DFT results

When a (111)-oriented tetragonal ordered SrSmGa0.75Al0.25O4 surface [P4mm] is calculated with band alignment in G0W0 (on r²SCAN's bands) (remark: about 0.7 eV more on a face of like energy; a learned potential puts a cut that couldn't be used 0.23 J/m² lower; 4f levels left out), the G0W0 conduction band offset relative to CdTe for the most stable surface is 1.96 eV.